First-principles data

K2Pb2S3 in C2/m / r2SCAN / average electron effective mass 0.69 m_e
Hf2ZrS3Se3 in P3m1, under 2 GPa pressure / rVV10 (remark: without LO-TO splitting) / highest-frequency Γ mode without LO–TO splitting 317 cm^-1